Simulation summary

K2Fe2O(AsO4)2 (space group P-1); r2SCAN+U; largest atomic moment 3.78 μB; magnetisation 0.00 T; lead of parallel spins over the best other order -130 meV per magnetic atom